Relaxed structures from a DFT study of CoCl adsorbed on Si-terminated CoSi2(111) precovered with 10.8 H per nm²

They can include metastable forms and reference structures, such as a clean host or a free molecule. Learned potentials proposed many of the starting structures, and made any amorphous part.

A slab (ClCo37H12Si72), relaxed in rev-vdW-DF2 with the first 54 atoms held:
122
Lattice="11.3475 0 0 -5.6737 9.8272 0 0 0 25" pbc="T T F"
Si 0 2.184 6
Si 3.783 2.184 6
Si 7.565 2.184 6
Si -1.891 5.46 6
Si 1.891 5.46 6
Si 5.674 5.46 6
Si -3.782 8.735 6
Si 0 8.735 6
Si 3.783 8.735 6
Co 1.891 1.092 6.772
Co 5.674 1.092 6.772
Co 9.456 1.092 6.772
Co 0 4.368 6.772
Co 3.783 4.368 6.772
Co 7.565 4.368 6.772
Co -1.891 7.643 6.772
Co 1.891 7.643 6.772
Co 5.674 7.643 6.772
Si 0 0 7.544
Si 3.783 0 7.544
Si 7.565 0 7.544
Si -1.891 3.276 7.544
Si 1.891 3.276 7.544
Si 5.674 3.276 7.544
Si -3.783 6.552 7.544
Si 0 6.552 7.544
Si 3.783 6.552 7.544
Si 1.891 1.092 9.088
Si 5.674 1.092 9.088
Si 9.456 1.092 9.088
Si 0 4.368 9.088
Si 3.783 4.368 9.088
Si 7.565 4.368 9.088
Si -1.891 7.643 9.088
Si 1.891 7.643 9.088
Si 5.674 7.643 9.088
Co 0 0 9.861
Co 3.783 0 9.861
Co 7.565 0 9.861
Co -1.891 3.276 9.861
Co 1.891 3.276 9.861
Co 5.674 3.276 9.861
Co -3.783 6.552 9.861
Co 0 6.552 9.861
Co 3.783 6.552 9.861
Si 0 2.184 10.633
Si 3.783 2.184 10.633
Si 7.565 2.184 10.633
Si -1.891 5.46 10.633
Si 1.891 5.46 10.633
Si 5.674 5.46 10.633
Si -3.782 8.735 10.633
Si 0 8.735 10.633
Si 3.783 8.735 10.633
Si 0.006 0.008 12.168
Si 7.557 0.007 12.178
Si -1.894 3.281 12.162
Si 1.881 3.279 12.174
Si 5.68 3.275 12.176
Si -3.772 6.549 12.173
Si -0.015 6.55 12.181
Si 3.78 6.549 12.175
Si -1.892 9.818 12.176
Co 3.783 2.181 12.935
Co 3.787 8.75 12.936
Co -0.001 2.185 12.959
Co 7.56 2.19 12.968
Co -1.894 5.456 12.978
Co 1.871 5.455 12.958
Co 5.688 5.45 12.956
Co -3.785 8.736 12.954
Co -0.008 8.731 12.971
Si 1.89 1.092 13.713
Si 5.668 1.084 13.725
Si 9.453 1.105 13.715
Si -0.008 4.364 13.743
Si 3.771 4.377 13.696
Si -1.897 7.647 13.732
Si 1.888 7.643 13.693
Si 5.672 7.641 13.699
Si 7.572 4.367 13.751
Si 0.016 2.186 15.224
Si 3.778 2.208 15.162
Si 7.537 2.197 15.233
Si 5.686 5.43 15.219
Si 1.813 5.461 15.25
Si -3.8 8.742 15.23
Si 3.784 8.766 15.174
Si -1.878 5.49 15.255
Si -0.014 8.694 15.282
Co 3.767 4.393 16.03
Co 1.926 7.668 16.027
Co 1.925 1.113 16.089
Co 5.634 1.119 16.084
Co 9.454 1.095 16.13
Co -0.031 4.35 16.137
Co -1.922 7.659 16.097
Co 5.665 7.653 16.08
Co 7.568 4.379 16.199
Si 0.008 0.004 16.595
Si 7.55 0.004 16.577
Si 9.453 3.277 16.624
Si 3.773 6.58 16.557
Si 7.548 6.573 16.623
Si 1.868 3.32 16.736
Si 5.669 3.317 16.752
Si 0.017 6.596 16.834
Si -1.886 9.794 16.773
H 1.184 0.704 17.517
H 6.373 0.694 17.509
Co 3.766 2.293 17.484
H 3.755 5.225 17.464
H -2.531 7.308 17.542
H 2.507 7.332 17.475
H 5.025 7.305 17.499
H 9.453 1.833 17.551
H -0.652 4.028 17.568
H 8.234 4.026 17.598
H 2.584 3.075 18.279
H 4.926 3.085 18.289
H 0.046 6.636 18.338
Cl 3.787 0.419 18.965

A slab (ClCo37H12Si72), relaxed in rev-vdW-DF2 with the first 54 atoms held:
122
Lattice="11.3475 0 0 -5.6737 9.8272 0 0 0 25" pbc="T T F"
Si 0 2.184 6
Si 3.783 2.184 6
Si 7.565 2.184 6
Si -1.891 5.46 6
Si 1.891 5.46 6
Si 5.674 5.46 6
Si -3.782 8.735 6
Si 0 8.735 6
Si 3.783 8.735 6
Co 1.891 1.092 6.772
Co 5.674 1.092 6.772
Co 9.456 1.092 6.772
Co 0 4.368 6.772
Co 3.783 4.368 6.772
Co 7.565 4.368 6.772
Co -1.891 7.643 6.772
Co 1.891 7.643 6.772
Co 5.674 7.643 6.772
Si 0 0 7.544
Si 3.783 0 7.544
Si 7.565 0 7.544
Si -1.891 3.276 7.544
Si 1.891 3.276 7.544
Si 5.674 3.276 7.544
Si -3.783 6.552 7.544
Si 0 6.552 7.544
Si 3.783 6.552 7.544
Si 1.891 1.092 9.088
Si 5.674 1.092 9.088
Si 9.456 1.092 9.088
Si 0 4.368 9.088
Si 3.783 4.368 9.088
Si 7.565 4.368 9.088
Si -1.891 7.643 9.088
Si 1.891 7.643 9.088
Si 5.674 7.643 9.088
Co 0 0 9.861
Co 3.783 0 9.861
Co 7.565 0 9.861
Co -1.891 3.276 9.861
Co 1.891 3.276 9.861
Co 5.674 3.276 9.861
Co -3.783 6.552 9.861
Co 0 6.552 9.861
Co 3.783 6.552 9.861
Si 0 2.184 10.633
Si 3.783 2.184 10.633
Si 7.565 2.184 10.633
Si -1.891 5.46 10.633
Si 1.891 5.46 10.633
Si 5.674 5.46 10.633
Si -3.782 8.735 10.633
Si 0 8.735 10.633
Si 3.783 8.735 10.633
Si 0.003 0.001 12.173
Si 3.787 0.002 12.178
Si -1.877 3.275 12.173
Si 1.892 3.279 12.187
Si 5.673 3.276 12.179
Si -3.776 6.543 12.179
Si 0.018 6.547 12.184
Si 3.773 6.552 12.169
Si 1.898 9.811 12.18
Co 7.57 2.165 12.925
Co -1.878 5.461 12.946
Co 5.669 5.462 12.943
Co -3.79 8.722 12.937
Co 0.007 2.176 12.961
Co 3.787 2.196 12.965
Co 1.891 5.45 12.983
Co 0.016 8.728 12.961
Co 3.789 8.74 12.954
Si 1.897 1.088 13.7
Si 5.664 1.082 13.723
Si 9.466 1.095 13.725
Si -0.003 4.362 13.727
Si 3.777 4.375 13.747
Si 7.571 4.366 13.664
Si -1.884 7.643 13.701
Si 1.898 7.634 13.733
Si 5.667 7.639 13.72
Si 7.537 2.148 15.149
Si -1.875 5.502 15.244
Si 5.682 5.462 15.214
Si -3.798 8.704 15.191
Si 3.782 8.768 15.219
Si 0.038 2.196 15.256
Si 3.759 2.254 15.257
Si 1.822 5.422 15.293
Si 0.045 8.698 15.257
Co 7.562 4.358 15.945
Co 1.902 1.062 16.035
Co -1.903 7.679 16.049
Co 5.674 1.101 16.084
Co 9.421 1.122 16.103
Co -0.049 4.353 16.079
Co 3.789 4.414 16.127
Co 1.938 7.647 16.086
Co 5.675 7.669 16.132
Si 0.003 0.029 16.59
Si 3.772 0.006 16.571
Si 7.579 6.513 16.597
Si 3.787 6.566 16.614
Si -1.912 3.325 16.714
Si 5.657 3.319 16.701
Si 1.875 3.268 16.823
Si -0.002 6.565 16.814
Si 1.87 9.801 16.771
H 2.482 0.714 17.483
H 4.948 0.731 17.497
H 10.175 0.753 17.52
Co 7.552 2.324 17.478
H 2.503 7.283 17.53
H -1.923 8.386 17.494
H -0.581 4.082 17.554
H 3.751 5.104 17.559
H 4.997 7.297 17.552
H 6.42 3.128 18.262
H 8.638 3.15 18.28
H 1.852 3.24 18.327
H -0.013 6.581 18.319
Cl 7.534 0.443 18.957

A slab (ClCo37H12Si72), relaxed in rev-vdW-DF2 with the first 54 atoms held:
122
Lattice="11.3475 0 0 -5.6737 9.8272 0 0 0 25" pbc="T T F"
Si 0 2.184 6
Si 3.783 2.184 6
Si 7.565 2.184 6
Si -1.891 5.46 6
Si 1.891 5.46 6
Si 5.674 5.46 6
Si -3.782 8.735 6
Si 0 8.735 6
Si 3.783 8.735 6
Co 1.891 1.092 6.772
Co 5.674 1.092 6.772
Co 9.456 1.092 6.772
Co 0 4.368 6.772
Co 3.783 4.368 6.772
Co 7.565 4.368 6.772
Co -1.891 7.643 6.772
Co 1.891 7.643 6.772
Co 5.674 7.643 6.772
Si 0 0 7.544
Si 3.783 0 7.544
Si 7.565 0 7.544
Si -1.891 3.276 7.544
Si 1.891 3.276 7.544
Si 5.674 3.276 7.544
Si -3.783 6.552 7.544
Si 0 6.552 7.544
Si 3.783 6.552 7.544
Si 1.891 1.092 9.088
Si 5.674 1.092 9.088
Si 9.456 1.092 9.088
Si 0 4.368 9.088
Si 3.783 4.368 9.088
Si 7.565 4.368 9.088
Si -1.891 7.643 9.088
Si 1.891 7.643 9.088
Si 5.674 7.643 9.088
Co 0 0 9.861
Co 3.783 0 9.861
Co 7.565 0 9.861
Co -1.891 3.276 9.861
Co 1.891 3.276 9.861
Co 5.674 3.276 9.861
Co -3.783 6.552 9.861
Co 0 6.552 9.861
Co 3.783 6.552 9.861
Si 0 2.184 10.633
Si 3.783 2.184 10.633
Si 7.565 2.184 10.633
Si -1.891 5.46 10.633
Si 1.891 5.46 10.633
Si 5.674 5.46 10.633
Si -3.782 8.735 10.633
Si 0 8.735 10.633
Si 3.783 8.735 10.633
Si 0.002 0.01 12.169
Si 7.557 0.007 12.176
Si -1.894 3.281 12.169
Si 1.878 3.281 12.174
Si 5.676 3.282 12.175
Si -3.775 6.55 12.168
Si -0.013 6.544 12.181
Si 3.778 6.546 12.171
Si -1.893 9.819 12.179
Co 3.78 2.185 12.932
Co 3.787 8.742 12.929
Co -0.006 2.186 12.968
Co 7.558 2.198 12.967
Co -1.894 5.452 12.98
Co 1.872 5.453 12.963
Co 5.683 5.455 12.958
Co -3.788 8.739 12.954
Co -0.01 8.725 12.967
Si 1.887 1.094 13.713
Si 5.667 1.082 13.716
Si 9.447 1.098 13.712
Si 3.77 4.378 13.705
Si -1.903 7.642 13.727
Si 1.888 7.643 13.694
Si 5.671 7.642 13.703
Si -0.008 4.365 13.752
Si 7.567 4.374 13.756
Si -0.013 2.188 15.246
Si 3.786 2.206 15.157
Si 7.53 2.211 15.236
Si 5.681 5.444 15.217
Si 3.787 8.749 15.165
Si -3.798 8.761 15.226
Si -1.874 5.462 15.264
Si 1.823 5.465 15.254
Si -0.032 8.679 15.268
Co 3.781 4.391 16.042
Co 1.927 7.674 16.035
Co 1.926 1.124 16.083
Co 5.64 1.107 16.067
Co 9.447 1.094 16.107
Co -1.93 7.638 16.082
Co 5.673 7.655 16.103
Co -0.009 4.361 16.158
Co 7.575 4.369 16.215
Si 0.013 0.021 16.603
Si -3.796 6.582 16.62
Si 3.774 6.58 16.565
Si 1.867 9.824 16.562
Si 1.877 3.32 16.745
Si 9.46 3.262 16.652
Si -1.887 9.783 16.749
Si 5.687 3.292 16.759
Si 0.018 6.6 16.838
H 1.2 0.734 17.512
H 6.366 0.707 17.488
H 8.777 0.721 17.516
Co 3.775 2.281 17.477
H 3.757 5.23 17.478
H -2.501 7.278 17.53
H 5.038 7.295 17.515
H 2.5 7.36 17.482
H -0.636 4.021 17.59
H 7.615 5.156 17.601
H 2.608 3.066 18.282
H 4.935 3.061 18.29
H 0.044 6.653 18.342
Cl 3.792 0.391 18.944

A slab (ClCo37H12Si72), relaxed in rev-vdW-DF2 with the first 54 atoms held:
122
Lattice="11.3475 0 0 -5.6737 9.8272 0 0 0 25" pbc="T T F"
Si 0 2.184 6
Si 3.783 2.184 6
Si 7.565 2.184 6
Si -1.891 5.46 6
Si 1.891 5.46 6
Si 5.674 5.46 6
Si -3.782 8.735 6
Si 0 8.735 6
Si 3.783 8.735 6
Co 1.891 1.092 6.772
Co 5.674 1.092 6.772
Co 9.456 1.092 6.772
Co 0 4.368 6.772
Co 3.783 4.368 6.772
Co 7.565 4.368 6.772
Co -1.891 7.643 6.772
Co 1.891 7.643 6.772
Co 5.674 7.643 6.772
Si 0 0 7.544
Si 3.783 0 7.544
Si 7.565 0 7.544
Si -1.891 3.276 7.544
Si 1.891 3.276 7.544
Si 5.674 3.276 7.544
Si -3.783 6.552 7.544
Si 0 6.552 7.544
Si 3.783 6.552 7.544
Si 1.891 1.092 9.088
Si 5.674 1.092 9.088
Si 9.456 1.092 9.088
Si 0 4.368 9.088
Si 3.783 4.368 9.088
Si 7.565 4.368 9.088
Si -1.891 7.643 9.088
Si 1.891 7.643 9.088
Si 5.674 7.643 9.088
Co 0 0 9.861
Co 3.783 0 9.861
Co 7.565 0 9.861
Co -1.891 3.276 9.861
Co 1.891 3.276 9.861
Co 5.674 3.276 9.861
Co -3.783 6.552 9.861
Co 0 6.552 9.861
Co 3.783 6.552 9.861
Si 0 2.184 10.633
Si 3.783 2.184 10.633
Si 7.565 2.184 10.633
Si -1.891 5.46 10.633
Si 1.891 5.46 10.633
Si 5.674 5.46 10.633
Si -3.782 8.735 10.633
Si 0 8.735 10.633
Si 3.783 8.735 10.633
Si 0.008 0.003 12.175
Si 7.563 0.003 12.182
Si -1.889 3.278 12.176
Si 1.883 3.274 12.171
Si 5.683 3.276 12.173
Si -3.762 6.554 12.172
Si -0.007 6.55 12.186
Si 3.788 6.552 12.186
Si -1.89 9.809 12.168
Co 3.785 2.155 12.92
Co -3.777 8.738 12.946
Co 0.003 2.18 12.955
Co 7.562 2.19 12.96
Co -1.886 5.455 12.971
Co 1.878 5.458 12.971
Co 5.7 5.459 12.952
Co -0.012 8.733 12.96
Co 3.793 8.742 12.952
Si 3.787 4.367 13.619
Si 1.89 1.088 13.718
Si 5.677 1.08 13.732
Si 9.454 1.095 13.723
Si 0.004 4.366 13.749
Si -1.896 7.644 13.737
Si 1.886 7.644 13.701
Si 5.679 7.64 13.708
Si 7.57 4.371 13.756
Si 3.784 2.139 15.155
Si 0.013 2.188 15.222
Si 7.535 2.217 15.223
Si -1.858 5.489 15.248
Si 3.788 8.711 15.229
Si -3.782 8.756 15.216
Si 1.855 5.508 15.322
Si 5.647 5.46 15.25
Si -0.046 8.719 15.264
Co 3.767 4.328 15.843
Co 1.876 7.705 16.009
Co 1.916 1.099 16.11
Co 5.651 1.11 16.103
Co 9.444 1.11 16.104
Co -0.026 4.344 16.123
Co -1.931 7.665 16.114
Co 5.686 7.679 16.062
Co 7.574 4.393 16.171
Si 7.571 0.008 16.582
Si 11.327 0.012 16.581
Si -1.897 3.284 16.62
Si 7.539 6.565 16.618
Si 1.901 3.345 16.691
Si 5.64 3.354 16.696
Si 3.755 6.515 16.726
Si 0.026 6.574 16.835
Si -1.88 9.814 16.812
H 1.148 0.697 17.528
H 6.391 0.693 17.518
H 9.428 1.809 17.538
Co 3.77 2.336 17.487
H -2.56 7.307 17.547
H 6.272 7.35 17.517
H 1.894 8.326 17.478
H -0.639 4.007 17.561
H 8.217 4.036 17.584
H 3.739 6.353 18.225
H 2.647 3.181 18.253
H 4.873 3.194 18.256
H 0.052 6.592 18.34
Cl 3.792 0.465 18.997
